Formula; Functional; Remark; Result
reaction CH₃NC(CH₃)O* + O* → CH₃NC(CH₂)O* + OH* on the Ru(101̄1) surface; harmonic transition-state theory on r2SCAN+rVV10//rev-vdW-DF2; "the same calculation in rev-vdW-DF2 missed its lab check on barriers; the barrier may be too low, as DFT didn't follow the whole path"; "log10 of the forward rate constant in site⁻¹ s⁻¹ at 200 °C and unit coverages 0.9; log10 of the forward rate constant in site⁻¹ s⁻¹ at 300 °C and unit coverages 2.9; log10 of the forward rate constant in site⁻¹ s⁻¹ at 400 °C and unit coverages 4.3; log₁₀(k_−1/s⁻¹), reverse step, per site with θ = 1 for each reacting adsorbate, T = 300 °C 5.0"
reaction MoH2(Cp)* → MoH(Cp)* + H* on Mo(110); harmonic transition-state theory on optB88-vdW//rev-vdW-DF2; the same calculation in rev-vdW-DF2 missed its lab check on barriers; "log10 k_fwd (s⁻¹) at 200 °C 9.8; log10 k_fwd (s⁻¹) at 300 °C 10.5; log10 k_fwd (s⁻¹) at 400 °C 10.9; log₁₀(k_−1/s⁻¹), reverse step, per site with θ = 1 for each reacting adsorbate, T = 300 °C 9.7"